DFT results

We ran PBEsol on r2SCAN+rVV10 geometries on a shorted capacitor of wurtzite GaN (0001) between MoSi2(110) electrodes (8 cation planes thick, tetragonal MoSi2 strained to fit the film, single domain) (remark: the same calculation in HSE06 missed its lab check; the electrode is strained by up to 5.8%; an electrode reconstructed; an interface reacted; in GaN, electron barriers came out too high and hole barriers too low) and found that its electron barrier Φe at the interface with negative bound polarization charge is 0.49 eV, its n-type Schottky barrier with polarisation pointing towards the interface is 1.07 eV, its hole Schottky barrier height with polarization pointing away from the interface is 1.40 eV and its p-type Schottky barrier with polarisation pointing towards the interface is 0.83 eV.
When the gas-phase conversion of IrCl(CO)3 to Ir(CH3O)(CO)3 via protonolysis by CH3OH with release of HCl is calculated with PW6B95-D3(BJ)//ωB97X-D3(BJ) (remark: the same calculation in ωB97M-V missed its lab check on transition metals' reaction enthalpies), the ΔrH(298 K) is 92.2 kJ mol⁻¹.
We ran r²SCAN on an In atom (with a share of the trapped electrons; neighbours O at 2.14, 2.17 and 2.18 Å; nearest metal In at 3.07 Å; 1.49 Å from the defect) at an O vacancy (charge 0; the missing O was bonded to 4 In; nearest metals In at 1.5 Å, In at 2.1 Å, In at 2.2 Å, In at 2.6 Å and Zn at 3.7 Å) in amorphous multicomponent oxide with In, Ga and Zn cations in a mole ratio of 5:1:6 (remark: a learned potential made the glass) and found that its gain ΔNs in sphere-integrated s-state occupation, referenced to the same atom in the defect-free system is 0.14.
We ran harmonic transition-state theory on RPBE//rev-vdW-DF2 on loss of one F atom from adsorbed Al(C2H5)3F to the surface, forming Al(C2H5)3* and F*, on Al-terminated Al3Ti(110) (remark: only an estimate, as no saddle converged; a reactant or product has no intact minimum) and found that its log10(kf/s⁻¹) at 200 °C is 6.2, its log10(kf/s⁻¹) at 300 °C is 7.5 and its log10(kf/s⁻¹) at 400 °C is 8.4.
When O3 on non-crystalline Si3N4 with surface densities of 4.3 NH2 and 4.3 NH per nm² (coverage 0.86 per nm², intact) is calculated with r2SCAN+rVV10 (remark: one small patch, and a learned potential made the glass; the surface is metastable, as it has a lower form; at best metastable, as a reacted form is lower in r2SCAN+rVV10), the E_def,surf is 1.75 eV, the distortion energy of the adsorbate, E_dist,ads is 1.64 eV, the interaction energy of adsorbate and substrate frozen in their adsorbed geometries is -4.83 eV, the E_ads,nl (nonlocal dispersion part of the adsorption energy) is -0.22 eV, the ΔZPE of adsorption is 0.07 eV and the highest harmonic ν̃ of the adsorbate is 968 cm⁻¹.
When the B-Cu pair (B_Si–Cu_i) in low quartz (SiO2) (charge 0, C1 symmetry, atom: the defect's B, with 4 O and 1 Cu as neighbours) is calculated with r²SCAN, the Einstein frequency along the stiffest axis (all other atoms fixed) is 958 cm⁻¹, the second-highest vibrational wavenumber from the single-atom partial Hessian (all other atoms frozen) is 832 cm⁻¹ and the Einstein-oscillator wavenumber ν̃_E for one atom vibrating along its axis of smallest force constant in an otherwise rigid lattice is 690 cm⁻¹.
We ran r2SCAN+rVV10 on SiH2(NEt2)2 adsorbed on fluorinated monoclinic HfO2(-111), with 18.3 F per nm² (coverage 0.57 per nm², intact) (remark: the surface is metastable, as it has a lower form; a bond of the surface opens) and found that its E_def,surf is 2.00 eV, its distortion energy of the adsorbate, E_dist,ads is 0.84 eV, its interaction energy of adsorbate and substrate frozen in their adsorbed geometries is -4.08 eV and its E_ads,nl (nonlocal dispersion part of the adsorption energy) is -0.48 eV.
We ran LAK on r2SCAN geometries on a Ga atom (neighbours O at 1.88, 1.89, 1.90 and 2.04 Å; nearest metal Zn at 3.01 Å; 1.94 Å from the defect) at an O vacancy (charge +1; the missing O was bonded to 1 In, 2 Ga and 1 Zn; nearest metals Ga at 1.8 Å, Ga at 1.9 Å, In at 2.7 Å, Zn at 2.9 Å and Zn at 3.7 Å) in InGaZnO4 (amorphous, low density, 5.24 g/cm³) (remark: a learned potential made the glass; this form is never the stable one in HSE06) and found that its atomic s spin population ρs in the PAW sphere is 0.009 electrons, its l = 1 projected spin population in the atom's PAW augmentation sphere is 0.018 electrons and its on-site d spin population (PAW sphere) is 0.010 electrons.
When the gas-phase oxidative addition RhCl(PF3) + SiH2Cl2 → Rh(SiH2Cl)Cl2(PF3) is calculated with PBE0-D3(BJ)//ωB97X-D3(BJ) (remark: the same calculation in ωB97M-V missed its lab check on activation energies), the enthalpy of the singlet transition state for step 2 of 2 relative to the separated reactants at 298 K is -88.3 kJ mol⁻¹.
When the fragmentation of adsorbed CHCN into CH and CN adspecies on Si-terminated NiSi2(111) is calculated with optB88-vdW//rev-vdW-DF2 (remark: not checked against measurements), the reaction energy for separately adsorbed reactants and products is 0.78 eV.
We ran PBEsol ΔSCF on HSE06 geometries on a Si atom (bonded to 1 H at 1.71 Å and 4 Si at 2.35 to 2.54 Å; bonded to the added H; 3.6 Å into the Si from the interface) at interstitial H (charge -1; 3.0 Å into the Si from the interface) in a stack of SiO2/Si(111) (remark: atoms' shifts narrowly missed their lab check; one small model of the interface; the frozen core made Si's shifts 12% too large in test molecules) and found that its BE(Si 2p) − mean BE(Si 2p inside defect-free Si) is -0.36 eV, its Si 2p initial-state shift with respect to the average binding energy in the interior of the silicon without the defect is -0.40 eV and its Si 2p XPS shift, screening part (ref. average peak position inside defect-free silicon) is 0.04 eV.
When a free-standing (101) film of 4 cation layers cut from polar orthorhombic (Pca21) ZrO2 (polar axis c, 1×2 cell, with 1 × (O²⁻ added on the positive face and O²⁻ taken off on the negative face) per 74 Å² cell) is calculated with HSE06 on r2SCAN+rVV10 geometries (remark: this method missed its lab check; it may have no barrier to the lower form; only metastable; the k-mesh can miss a band edge), the ionisation energy from the bulk band edge (polarisation's positive face) is 7.54 eV and the depth of the bulk valence band maximum below the vacuum level of the negative polar face is 7.60 eV.
When interstitial hydrogen in amorphous indium gallium zinc oxide (In:Ga:Zn = 1:3:2) (mean over sites) is calculated with DD-PBE0 (remark: a learned potential made the glass; leaves out levels buried in the valence band, so may be too shallow), the EKS(H, occupied) − EC at charge state -1 is -3.37 eV.
When O trapped at a vacancy of Al in Mo3Al (Pm-3n, No. 223) (O next to 4 Mo) is calculated with PBEsol on rescaled r2SCAN geometries (remark: not checked against measurements), the binding energy Eb between the vacancy and the O interstitial (zero-point vibrations omitted, positive if binding is favourable) is 1.77 eV and the O–vacancy binding energy (relative to interstitial O, positive for attraction, with r2SCAN ZPE correction) is 1.81 eV.
We ran RPBE-D3//r2SCAN+rVV10 on trisilylamine adsorbed on fluorinated wurtzite ZnO(10-10), with 11.9 F per nm² (coverage 0.75 per nm², intact) (remark: not checked against measurements; the surface is metastable, as it has a lower form; a bond of the surface opens) and found that its E_ads (negative for stable adsorption) is -0.88 eV.
We ran BEEF-vdW on rescaled rev-vdW-DF2 geometries on substitutional Sn on one Si site 4.2 Å below the Si-terminated TaSi2(10-12) surface (remark: the same calculation in rev-vdW-DF2 missed its lab check on pure metals) and found that its energy to substitute tin for silicon, with solid α-tin and solid silicon as reservoirs is 1.87 eV.